Computed values

KTlCdSe3 (No. 9) / r²SCAN+rVV10 / magnetic moment 0.0 μ_B/atom
InAlTe2IBr (No. 156) / r²SCAN+rVV10 / magnetic moment 0.0 μ_B/atom